crystal	case	functional	remark	Zr 3d5/2 relative binding energy (substrate line set to zero) [eV]
bare monoclinic ZrO2(-111)	surface Zr atom (bonded to 6 O, and to O of the adsorbate; 1.3 Å below the adsorbate-free surface's top heavy atom) beside intact adsorbed CF3COOH, coverage 0.75 per nm²	HSE06 ΔSCF on r2SCAN+rVV10 geometries	its lab check passed, but had no case like this; at best metastable, as a reacted form is lower; a bond of the surface opens; less sure for a transition metal in a compound	0.17